Relaxed structures from a DFT study of CF2 adsorbed on amorphous Ta2O5 with 4.7 OH per nm²

They can include metastable forms and reference structures, such as a clean host or a free molecule. Learned potentials proposed many of the starting structures, and made any amorphous part.

A slab (CF2H12O66Ta24), relaxed in r2SCAN+rVV10 with the first 49 atoms held:
105
Lattice="11.1278 0 0 -0.443 11.4116 0 0 0 29" pbc="T T F"
H 3.724 9.519 5
H 2.882 7.387 5.176
O 2.842 9.295 5.318
O 2.924 6.495 5.567
H 0.595 9.244 5.573
H 1.855 0.684 6.546
O 0.745 9.534 6.479
H 6.773 5.905 6.679
O 9.882 7.999 6.74
O 7.698 6.181 6.752
O 4.599 10.291 6.785
O 2.536 0.328 7.125
O 4.84 5.154 7.054
Ta 2.679 9.712 7.248
Ta 3.183 6.081 7.387
O 7.596 0.341 7.471
O 9.711 10.951 7.577
H 5.228 4.593 7.747
O 1.61 5.16 7.701
O 10.525 2.332 7.774
O 10.202 5.142 7.752
Ta 9.133 6.652 7.841
O 3.209 7.957 7.753
Ta 5.841 0.005 8.033
O 1.934 2.64 7.963
Ta 10.502 9.309 8.037
O 4.866 1.625 8.154
Ta 9.224 1.087 8.33
Ta 0.371 3.85 8.551
O 7.918 2.576 8.663
O 1.227 9.525 8.707
Ta 3.028 1.444 8.814
O 8.508 8.423 8.819
O 3.427 10.754 8.916
O -0.254 7.551 9.128
O 3.652 5.793 9.381
O 8.093 5.995 9.474
O 5.946 4.169 9.618
O 5.814 10.594 9.649
Ta 7.89 4.029 9.814
O 9.86 3.814 9.904
O 9.649 0.663 10.041
O 5.704 8.032 9.97
O 10.435 9.963 10.014
O 1.763 1.004 10.234
O 3.557 2.826 10.165
O 1.224 3.877 10.188
Ta 7.494 7.897 10.373
O 2.809 8.551 10.393
Ta 0.82 8.428 10.516
Ta 4.307 4.598 10.553
Ta 4.375 9.527 10.607
O 1.248 6.661 11.213
Ta -0.157 11.397 11.227
O 7.72 9.38 11.499
O 3.794 11.185 11.514
O 8.033 3.654 11.625
O 0.027 2.06 11.698
O 10.251 7.969 11.714
O 0.968 9.94 11.738
Ta 1.972 2.764 11.767
Ta 10.05 3.546 11.943
O 5.424 5.486 11.86
O 2.937 4.599 11.997
O 7.806 6.781 11.978
O 4.837 8.95 12.319
O 10.514 5.299 12.371
O 3.67 2.261 12.717
O 9.695 11.131 12.68
O 1.667 0.812 12.774
Ta 1.456 5.705 12.785
Ta 3.503 0.396 13.089
Ta 9.723 7.047 13.213
O 2.845 7.117 13.185
Ta 8.208 10.174 13.173
Ta 6.55 5.916 13.275
O 6.708 11.299 13.262
O 9.439 3.064 13.709
O 1.264 3.674 13.797
O 2.905 9.995 13.927
O 0.236 6.849 14.049
Ta 3.894 8.396 13.993
O 8.728 8.508 14.003
O 8.427 5.627 14.106
O 6.345 4.27 14.248
O 5.651 7.194 14.174
O 4.794 0.719 14.573
Ta 8.056 3.679 14.833
O 2.497 5.152 14.774
C 1.818 3.951 14.979
Ta 6.494 0.251 15.104
O 5.368 9.637 15.111
O 7.373 1.97 15.225
O 7.997 10.696 15.189
F 2.655 3 15.428
H 6.053 9.004 15.358
H 2.609 5.795 15.508
O 3.363 7.646 15.747
H 8.383 10.186 15.905
F 0.882 4.116 15.954
O 8.585 4.184 16.571
H 3.638 8.041 16.576
O 6.42 0.108 17.02
H 8.686 3.593 17.321
H 5.556 10.82 17.52

A slab (CF2H12O66Ta24), relaxed in r2SCAN+rVV10 with the first 49 atoms held:
105
Lattice="11.1278 0 0 -0.443 11.4116 0 0 0 29" pbc="T T F"
H 3.724 9.519 5
H 2.882 7.387 5.176
O 2.842 9.295 5.318
O 2.924 6.495 5.567
H 0.595 9.244 5.573
H 1.855 0.684 6.546
O 0.745 9.534 6.479
H 6.773 5.905 6.679
O 9.882 7.999 6.74
O 7.698 6.181 6.752
O 4.599 10.291 6.785
O 2.536 0.328 7.125
O 4.84 5.154 7.054
Ta 2.679 9.712 7.248
Ta 3.183 6.081 7.387
O 7.596 0.341 7.471
O 9.711 10.951 7.577
H 5.228 4.593 7.747
O 1.61 5.16 7.701
O 10.525 2.332 7.774
O 10.202 5.142 7.752
Ta 9.133 6.652 7.841
O 3.209 7.957 7.753
Ta 5.841 0.005 8.033
O 1.934 2.64 7.963
Ta 10.502 9.309 8.037
O 4.866 1.625 8.154
Ta 9.224 1.087 8.33
Ta 0.371 3.85 8.551
O 7.918 2.576 8.663
O 1.227 9.525 8.707
Ta 3.028 1.444 8.814
O 8.508 8.423 8.819
O 3.427 10.754 8.916
O -0.254 7.551 9.128
O 3.652 5.793 9.381
O 8.093 5.995 9.474
O 5.946 4.169 9.618
O 5.814 10.594 9.649
Ta 7.89 4.029 9.814
O 9.86 3.814 9.904
O 9.649 0.663 10.041
O 5.704 8.032 9.97
O 10.435 9.963 10.014
O 1.763 1.004 10.234
O 3.557 2.826 10.165
O 1.224 3.877 10.188
Ta 7.494 7.897 10.373
O 2.809 8.551 10.393
Ta 0.819 8.426 10.516
Ta 4.309 4.598 10.556
Ta 4.375 9.527 10.608
O 1.257 6.66 11.213
Ta -0.156 11.395 11.227
O 7.712 9.381 11.504
O 3.796 11.186 11.515
O 8.036 3.655 11.622
O 0.028 2.058 11.696
O 10.255 7.966 11.708
O 0.972 9.94 11.735
Ta 1.976 2.756 11.764
Ta 10.057 3.549 11.93
O 5.432 5.464 11.87
O 2.937 4.591 12.003
O 7.805 6.782 11.977
O 4.842 8.953 12.32
O 10.52 5.3 12.354
O 3.662 2.258 12.728
O 9.704 11.125 12.684
O 1.662 0.807 12.773
Ta 1.453 5.7 12.782
Ta 3.498 0.386 13.092
Ta 9.717 7.045 13.209
O 2.85 7.097 13.197
Ta 8.209 10.183 13.173
Ta 6.561 5.903 13.285
O 6.749 11.359 13.266
O 9.429 3.059 13.694
O 1.236 3.681 13.813
O 2.904 9.981 13.911
Ta 3.897 8.383 13.992
O 8.738 8.509 14
O 8.444 5.624 14.095
O 0.228 6.832 14.053
O 5.651 7.183 14.173
O 6.363 4.271 14.277
O 4.78 0.704 14.579
Ta 8.071 3.64 14.843
O 2.478 5.141 14.804
C 1.769 3.958 14.997
Ta 6.478 0.218 15.108
O 5.371 9.644 15.098
O 7.362 1.951 15.24
O 7.993 10.668 15.194
F 2.564 2.994 15.485
H 2.577 5.776 15.544
H 5.997 9.017 15.478
O 3.377 7.696 15.764
H 8.348 10.098 15.88
F 0.806 4.161 15.957
O 8.668 4.128 16.564
H 3.592 8.163 16.574
H 9.477 4.616 16.746
O 6.446 0.094 17.025
H 7.002 0.594 17.625

A slab (CF2H12O66Ta24), relaxed in r2SCAN+rVV10 with the first 49 atoms held:
105
Lattice="11.1278 0 0 -0.443 11.4116 0 0 0 29" pbc="T T F"
H 3.724 9.519 5
H 2.882 7.387 5.176
O 2.842 9.295 5.318
O 2.924 6.495 5.567
H 0.595 9.244 5.573
H 1.855 0.684 6.546
O 0.745 9.534 6.479
H 6.773 5.905 6.679
O 9.882 7.999 6.74
O 7.698 6.181 6.752
O 4.599 10.291 6.785
O 2.536 0.328 7.125
O 4.84 5.154 7.054
Ta 2.679 9.712 7.248
Ta 3.183 6.081 7.387
O 7.596 0.341 7.471
O 9.711 10.951 7.577
H 5.228 4.593 7.747
O 1.61 5.16 7.701
O 10.525 2.332 7.774
O 10.202 5.142 7.752
Ta 9.133 6.652 7.841
O 3.209 7.957 7.753
Ta 5.841 0.005 8.033
O 1.934 2.64 7.963
Ta 10.502 9.309 8.037
O 4.866 1.625 8.154
Ta 9.224 1.087 8.33
Ta 0.371 3.85 8.551
O 7.918 2.576 8.663
O 1.227 9.525 8.707
Ta 3.028 1.444 8.814
O 8.508 8.423 8.819
O 3.427 10.754 8.916
O -0.254 7.551 9.128
O 3.652 5.793 9.381
O 8.093 5.995 9.474
O 5.946 4.169 9.618
O 5.814 10.594 9.649
Ta 7.89 4.029 9.814
O 9.86 3.814 9.904
O 9.649 0.663 10.041
O 5.704 8.032 9.97
O 10.435 9.963 10.014
O 1.763 1.004 10.234
O 3.557 2.826 10.165
O 1.224 3.877 10.188
Ta 7.494 7.897 10.373
O 2.809 8.551 10.393
Ta 0.813 8.475 10.533
Ta 4.36 9.531 10.525
Ta 4.328 4.619 10.559
Ta 0.193 0.003 11.244
O -0.028 2.032 11.53
O 1.341 6.786 11.462
O 7.706 9.386 11.492
O 8.017 3.549 11.605
O 3.81 11.028 11.618
Ta 1.982 2.671 11.676
O 1.031 10.027 11.691
O 10.322 8.083 11.798
O 5.375 5.584 11.871
Ta 10.05 3.574 11.954
O 2.962 4.549 12.012
O 10.069 5.423 11.997
O 7.747 6.828 12.023
O 4.872 8.749 12.293
O 3.605 2.108 12.584
O 9.62 11.115 12.693
O 1.55 0.852 12.826
O 0.804 3.884 12.858
Ta 1.622 5.769 12.956
Ta 3.365 0.265 13.113
Ta 9.654 6.99 13.107
Ta 8.148 10.127 13.201
Ta 6.513 5.92 13.326
O 6.577 11.201 13.287
O 9.409 3.064 13.72
O 3.018 6.903 13.673
Ta 4.092 8.43 13.909
O 2.857 9.809 13.932
O 0.141 6.586 14.008
O 8.694 8.467 13.991
O 6.221 4.23 14.142
O 8.328 5.604 14.159
O 5.651 7.119 14.428
O 4.572 0.64 14.594
Ta 7.942 3.61 14.752
O 2.206 4.77 14.936
Ta 6.346 0.207 15.084
O 7.188 1.918 15.148
O 7.833 10.626 15.217
H 1.571 4.16 15.324
O 5.178 9.552 15.275
H 2.54 5.377 15.615
H 5.829 9.027 15.754
H 8.213 10.154 15.961
O 8.418 4.095 16.538
O 3.661 6.716 16.564
H 8.825 4.955 16.682
F 5.246 5.192 16.81
C 4.768 6.402 16.84
O 6.338 0.075 17.023
F 5.69 7.213 17.295
H 6.842 0.693 17.558

A slab (CF2H12O66Ta24), relaxed in r2SCAN+rVV10 with the first 49 atoms held:
105
Lattice="11.1278 0 0 -0.443 11.4116 0 0 0 29" pbc="T T F"
H 3.724 9.519 5
H 2.882 7.387 5.176
O 2.842 9.295 5.318
O 2.924 6.495 5.567
H 0.595 9.244 5.573
H 1.855 0.684 6.546
O 0.745 9.534 6.479
H 6.773 5.905 6.679
O 9.882 7.999 6.74
O 7.698 6.181 6.752
O 4.599 10.291 6.785
O 2.536 0.328 7.125
O 4.84 5.154 7.054
Ta 2.679 9.712 7.248
Ta 3.183 6.081 7.387
O 7.596 0.341 7.471
O 9.711 10.951 7.577
H 5.228 4.593 7.747
O 1.61 5.16 7.701
O 10.525 2.332 7.774
O 10.202 5.142 7.752
Ta 9.133 6.652 7.841
O 3.209 7.957 7.753
Ta 5.841 0.005 8.033
O 1.934 2.64 7.963
Ta 10.502 9.309 8.037
O 4.866 1.625 8.154
Ta 9.224 1.087 8.33
Ta 0.371 3.85 8.551
O 7.918 2.576 8.663
O 1.227 9.525 8.707
Ta 3.028 1.444 8.814
O 8.508 8.423 8.819
O 3.427 10.754 8.916
O -0.254 7.551 9.128
O 3.652 5.793 9.381
O 8.093 5.995 9.474
O 5.946 4.169 9.618
O 5.814 10.594 9.649
Ta 7.89 4.029 9.814
O 9.86 3.814 9.904
O 9.649 0.663 10.041
O 5.704 8.032 9.97
O 10.435 9.963 10.014
O 1.763 1.004 10.234
O 3.557 2.826 10.165
O 1.224 3.877 10.188
Ta 7.494 7.897 10.373
O 2.809 8.551 10.393
Ta 4.324 4.6 10.542
Ta 0.821 8.445 10.562
Ta 4.383 9.514 10.657
Ta 0.203 0.007 11.185
O -0.074 2.083 11.396
O 1.262 6.783 11.434
O 7.691 9.404 11.473
O 8.002 3.564 11.602
O 3.886 11.127 11.634
Ta 1.913 2.723 11.7
O 1 10.047 11.708
O 10.239 8.133 11.755
O 5.39 5.417 11.923
O 9.983 5.457 11.949
Ta 10.055 3.61 11.961
O 2.933 4.545 11.966
O 7.712 6.804 12.001
O 4.901 8.854 12.345
O 9.655 11.092 12.631
O 3.466 2.121 12.698
O 0.77 3.928 12.812
O 1.222 1.063 12.875
Ta 1.808 5.85 13.054
Ta 9.709 6.999 13.09
Ta 8.229 10.091 13.169
Ta 6.585 5.815 13.304
O 3.102 7.154 13.33
Ta 3.986 0.395 13.356
O 6.793 11.285 13.405
O 9.451 3.083 13.728
O 0.198 6.641 13.934
C 1.892 0.588 13.962
O 8.683 8.434 13.994
O 8.432 5.615 14.147
O 3.292 10.055 14.133
Ta 4.239 8.442 14.202
O 6.437 4.143 14.285
O 5.799 7.089 14.299
F 0.756 10.957 14.476
O 5.194 0.885 14.743
O 2.377 5.106 14.773
Ta 8.178 3.74 14.924
F 1.833 1.574 14.956
H 2.074 4.265 15.125
O 5.74 9.572 15.176
O 8.308 10.75 15.212
Ta 6.893 0.281 15.315
O 7.665 1.987 15.523
H 6.37 8.953 15.564
H 3.168 6.876 15.92
O 3.576 7.751 15.853
H 8.82 10.311 15.895
O 8.759 4.346 16.619
O 6.213 11.327 17.164
H 8.951 3.807 17.39
H 5.796 10.572 17.584

A slab (CF2H12O66Ta24), relaxed in r2SCAN+rVV10 with the first 49 atoms held:
105
Lattice="11.1278 0 0 -0.443 11.4116 0 0 0 29" pbc="T T F"
H 3.724 9.519 5
H 2.882 7.387 5.176
O 2.842 9.295 5.318
O 2.924 6.495 5.567
H 0.595 9.244 5.573
H 1.855 0.684 6.546
O 0.745 9.534 6.479
H 6.773 5.905 6.679
O 9.882 7.999 6.74
O 7.698 6.181 6.752
O 4.599 10.291 6.785
O 2.536 0.328 7.125
O 4.84 5.154 7.054
Ta 2.679 9.712 7.248
Ta 3.183 6.081 7.387
O 7.596 0.341 7.471
O 9.711 10.951 7.577
H 5.228 4.593 7.747
O 1.61 5.16 7.701
O 10.525 2.332 7.774
O 10.202 5.142 7.752
Ta 9.133 6.652 7.841
O 3.209 7.957 7.753
Ta 5.841 0.005 8.033
O 1.934 2.64 7.963
Ta 10.502 9.309 8.037
O 4.866 1.625 8.154
Ta 9.224 1.087 8.33
Ta 0.371 3.85 8.551
O 7.918 2.576 8.663
O 1.227 9.525 8.707
Ta 3.028 1.444 8.814
O 8.508 8.423 8.819
O 3.427 10.754 8.916
O -0.254 7.551 9.128
O 3.652 5.793 9.381
O 8.093 5.995 9.474
O 5.946 4.169 9.618
O 5.814 10.594 9.649
Ta 7.89 4.029 9.814
O 9.86 3.814 9.904
O 9.649 0.663 10.041
O 5.704 8.032 9.97
O 10.435 9.963 10.014
O 1.763 1.004 10.234
O 3.557 2.826 10.165
O 1.224 3.877 10.188
Ta 7.494 7.897 10.373
O 2.809 8.551 10.393
Ta 0.803 8.473 10.531
Ta 4.337 4.615 10.552
Ta 4.377 9.512 10.599
Ta 0.208 0.018 11.232
O 1.27 6.737 11.344
O -0.044 2.04 11.536
O 7.711 9.386 11.486
O 3.771 11.145 11.533
O 8.006 3.545 11.594
Ta 1.962 2.698 11.718
O 1.012 10.017 11.696
O 5.396 5.538 11.846
O 10.29 8.076 11.755
Ta 10.047 3.593 11.99
O 2.945 4.572 11.98
O 10.029 5.431 11.967
O 7.744 6.811 11.978
O 4.838 8.945 12.345
O 3.557 2.208 12.644
O 9.684 11.108 12.7
O 1.567 0.866 12.783
O 0.816 3.906 12.869
Ta 1.708 5.859 12.899
Ta 3.404 0.29 13.09
Ta 9.657 6.986 13.102
Ta 8.18 10.152 13.194
O 6.693 11.291 13.247
Ta 6.538 5.909 13.305
O 3.024 7.069 13.356
O 9.402 3.104 13.722
O 0.175 6.596 13.931
O 2.834 9.941 13.927
O 8.686 8.457 13.953
O 8.348 5.629 14.127
Ta 4.112 8.537 14.12
O 6.263 4.219 14.174
O 5.689 7.185 14.239
O 4.691 0.716 14.478
Ta 7.931 3.575 14.818
O 2.369 5.196 14.963
Ta 6.368 0.093 15.087
O 5.267 9.695 15.118
O 7.317 1.883 15.16
O 7.921 10.607 15.206
H 2.741 5.983 15.428
H 1.757 4.753 15.561
O 3.439 7.676 15.835
H 8.135 9.936 15.86
O 8.435 4.088 16.566
H 8.559 5.005 16.826
O 6.309 0.206 16.993
C 3.892 7.793 17.086
F 4.892 6.876 17.316
H 4.275 8.783 17.348
H 6.805 0.803 17.557
F 2.889 7.463 17.959

A slab (H12O66Ta24), relaxed in r2SCAN+rVV10 with the first 49 atoms held:
102
Lattice="11.1278 0 0 -0.443 11.4116 0 0 0 29" pbc="T T F"
H 3.724 9.519 5
H 2.882 7.387 5.176
O 2.842 9.295 5.318
O 2.924 6.495 5.567
H 0.595 9.244 5.573
H 1.855 0.684 6.546
O 0.745 9.534 6.479
H 6.773 5.905 6.679
O 9.882 7.999 6.74
O 7.698 6.181 6.752
O 4.599 10.291 6.785
O 2.536 0.328 7.125
O 4.84 5.154 7.054
Ta 2.679 9.712 7.248
Ta 3.183 6.081 7.387
O 7.596 0.341 7.471
O 9.711 10.951 7.577
H 5.228 4.593 7.747
O 1.61 5.16 7.701
O 10.525 2.332 7.774
O 10.202 5.142 7.752
Ta 9.133 6.652 7.841
O 3.209 7.957 7.753
Ta 5.841 0.005 8.033
O 1.934 2.64 7.963
Ta 10.502 9.309 8.037
O 4.866 1.625 8.154
Ta 9.224 1.087 8.33
Ta 0.371 3.85 8.551
O 7.918 2.576 8.663
O 1.227 9.525 8.707
Ta 3.028 1.444 8.814
O 8.508 8.423 8.819
O 3.427 10.754 8.916
O -0.254 7.551 9.128
O 3.652 5.793 9.381
O 8.093 5.995 9.474
O 5.946 4.169 9.618
O 5.814 10.594 9.649
Ta 7.89 4.029 9.814
O 9.86 3.814 9.904
O 9.649 0.663 10.041
O 5.704 8.032 9.97
O 10.435 9.963 10.014
O 1.763 1.004 10.234
O 3.557 2.826 10.165
O 1.224 3.877 10.188
Ta 7.494 7.897 10.373
O 2.809 8.551 10.393
Ta 4.335 4.611 10.546
Ta 0.832 8.477 10.512
Ta 4.396 9.512 10.65
Ta 0.224 0.013 11.22
O 1.214 6.713 11.303
O 7.727 9.4 11.469
O 3.736 11.212 11.505
O -0.052 2.037 11.553
O 8.011 3.521 11.589
Ta 1.96 2.697 11.727
O 10.269 8.099 11.742
O 1.006 10.004 11.709
O 5.388 5.527 11.867
Ta 10.047 3.598 11.977
O 2.943 4.58 11.971
O 9.977 5.438 11.981
O 7.726 6.831 12.002
O 4.853 9.027 12.347
O 3.531 2.249 12.699
O 9.694 11.107 12.694
O 1.58 0.861 12.763
O 0.805 3.929 12.854
Ta 1.727 5.88 12.865
Ta 3.419 0.296 13.088
Ta 9.671 7.017 13.082
O 3.056 7.131 13.145
Ta 8.203 10.142 13.173
O 6.686 11.278 13.236
Ta 6.498 5.962 13.314
O 9.39 3.152 13.739
O 0.184 6.629 13.902
O 8.687 8.478 13.972
O 2.844 10.019 13.996
O 6.274 4.281 14.225
O 8.334 5.669 14.162
O 5.651 7.231 14.258
Ta 3.96 8.459 14.255
O 4.781 0.763 14.441
Ta 7.987 3.734 14.844
O 2.401 5.402 14.93
Ta 6.481 0.296 15.03
O 7.319 2.008 15.241
O 5.324 9.729 15.241
O 7.997 10.738 15.16
H 2.751 6.263 15.374
H 1.775 4.99 15.533
O 3.299 7.686 15.713
H 8.287 10.188 15.892
H 5.46 9.447 16.154
O 8.537 4.197 16.594
H 8.699 5.096 16.89
O 6.423 0.079 16.964
H 6.888 0.689 17.541
